With r2SCAN with HSE06 band edges, we obtain for zirconium replacing magnesium in cubic ordered Mg0.125Zn0.875Se (F-43m, cubic) (ordered alloy) (remark: less sure for a partly filled d or f shell; the host's gap may be too narrow) a transition level above valence band (+2/+1) of 1.50 eV, a transition level below conduction band (+2/+1) of 0.99 eV, a transition level above valence band (+1/0) of 2.32 eV and a transition level below conduction band (+1/0) of 0.18 eV.

Calculations on the gas-phase dissociative electron attachment e⁻ + Nb(O)H → NbO + H⁻ with PBE0-D3(BJ)//ωB97X-D3(BJ) (remark: not checked against measurements) yield a thermochemical threshold energy at 0 K of 2.00 eV.

With r2SCAN + T-matrix and Boltzmann transport, we obtain for titanium replacing gallium in corundum-type gallium oxide (charge state +1, free-carrier scattering neglected, defect concentration 1 × 10²⁰ cm⁻³, directionally averaged) (remark: this method missed its lab check on dopants that give free carriers; the defect's scattering is probably a little low) a lattice thermal conductivity at 300 K (free paths limited by boundaries to 20 nm) of 5.79 W/(m K), a lattice thermal conductivity at 300 K (free paths limited by boundaries to 100 nm) of 8.98 W/(m K) and a lattice thermal conductivity at 300 K (free paths limited by boundaries to 1000 nm) of 13.3 W/(m K).

Calculations on gaseous triaz⁻ (singlet, anion of: the neutral radical of the 1,3-diisopropyltriazenido ligand) with ωB97X-D3(BJ) yield a shortest C-H bond length of 1.102 Å, a longest C-H bond length of 1.110 Å, a C-C bond length of 1.536 Å, a shortest C-N bond length of 1.457 Å, a longest C-N bond length of 1.467 Å and a shortest N-N bond length of 1.287 Å.

Calculations on a free-standing wurtzite (P6_3mc) GaN(10-10) slab with 6 cation layers (+2% equibiaxial strain, adsorbate-free) with r2SCAN+rVV10 (remark: not checked against measurements) yield an in-plane stress along the cell's 3.25 Å edge (of the equally strained bulk crystal, positive if tensile) of 6.98 GPa, an in-plane stress perpendicular to the cell's 3.25 Å edge (of the equally strained bulk crystal, positive if tensile) of 8.43 GPa, an in-plane shear stress magnitude along the cell's 3.25 Å edge (of the equally strained bulk crystal) of 0.02 GPa, a surface stress along the cell's 3.25 Å edge (positive if tensile) of -2.29 N/m, a surface stress perpendicular to the cell's 3.25 Å edge (positive if tensile) of -6.48 N/m and a magnitude of the shear surface stress along the cell's 3.25 Å edge of 0.00 N/m.

With r2SCAN, we obtain for an In atom (neighbours O at 2.13, 2.14, 2.14, 2.14, 2.21 and 2.33 Å; nearest metal Ga at 3.14 Å; 4.87 Å from the defect) at an O vacancy (charge +1; the missing O was bonded to 1 In and 2 Ga; nearest metals Ga at 1.7 Å, In at 1.9 Å, Ga at 2.3 Å, Ga at 3.2 Å and Ga at 3.4 Å) in indium gallium oxide (amorphous, 1 In per 5 Ga) (remark: a learned potential made the glass; this form is never the stable one in HSE06) a net s spin on the atom (in its PAW sphere) of 0.002 electrons, a net p spin on the atom (in its PAW sphere) of 0.001 electrons and a net d spin on the atom (in its PAW sphere) of 0.001 electrons.

Calculations on an Al atom (bonded to 4 O at 1.71 to 1.72 Å; 2.2 Å from the defect's centre; 1.5 Å into the amorphous Al2O3 from the interface) at an O vacancy (charge +2; 1.9 Å into the amorphous Al2O3 from the interface) in a stack of a-HfO2/a-Al2O3 stack with PBEsol ΔSCF on HSE06 geometries (remark: atoms' shifts narrowly missed their lab check; one small model of the interface; includes a wider rearrangement of the stack; the frozen core made Al's shifts 12% off in test molecules) yield a core-level Al 2p binding-energy shift (relative to the same atom without the defect) of 0.28 eV, an initial-state part of the Al 2p shift (relative to the same atom without the defect) of 0.24 eV and a final-state (screening) part of the Al 2p shift (relative to the same atom without the defect) of 0.04 eV.

With B3LYP-D4/C-PCM, we obtain for the aqueous cleavage of the B-N bond of B(OH)2-NHBH2 (a cluster model of boron nitride) by acid hydrolysis with H3O⁺ (3 extra explicit H2O, [etchant] = 1 M, associative pathway) (remark: this method missed its lab check; probably too high, as the hydronium must stay beside the bond) a Gibbs energy rise at 25 °C (between the two points that set ωB97M-V's barrier) of 102.0 kJ/mol.

Calculations on e + AsH2(SiH3) → SiH3 + AsH2+ + 2e (dissociative ionization, gas phase) with ωB97M-V//ωB97X-D3(BJ) (remark: not checked against measurements) yield a thermochemical threshold energy at 0 K of 12.07 eV.

With HSE06, we obtain for the complex formed by a vacancy on the oxygen sublattice and fluorine replacing oxygen in baddeleyite (zirconia) (charge 0, spin 1/2, on the O site with 4 Zr at a mean 2.21 Å and the O site with 3 Zr at a mean 2.09 Å, about C1 symmetry, nucleus: Zr with 6 O at 2.06 to 2.26 Å, 3.34 Å from the atom with the most spin) (remark: not checked against measurements) a quadrupole coupling eQVzz/h of ⁹¹Zr of -33.6 MHz and a field-gradient asymmetry η of 0.24.

With PBE0-D3(BJ)/SMD//B3LYP-D4, we obtain for the aqueous cleavage of the Si-Si bond of SiH2(OH)-SiH2CH3 (a cluster model of carbon-doped silicon) by HF2⁻ (3 extra explicit H2O, [etchant] = 1 M, associative pathway) (remark: this method missed its lab check; the change with temperature is unreliable) a log10 of the Eyring rate per bond in s⁻¹ (80 °C, 1 mol/L of etchant) of -2.4.

With harmonic transition-state theory on RPBE//rev-vdW-DF2, we obtain for the reaction (EtCp)* → cyclo[C(CHCH3)CHCHCHCH]* + H* on Si-terminated NiSi2(111) a log10 of the forward rate constant in s⁻¹ (200 °C) of 3.2, a log10 of the forward rate constant in s⁻¹ (300 °C) of 4.7, a log10 of the forward rate constant in s⁻¹ (400 °C) of 5.8 and a log10 of the backward rate constant in s⁻¹ (300 °C, per site at unit coverages) of 4.1.